Computed values

formula & space group & system & method & atomic volume [Å^3/atom] \\
\hline
orthorhombic ZnHg2Te3 & Imm2 & [100] axis strained uniaxially by -1.5% & MACE-MPA-0 (machine-learned potential) & 34 \\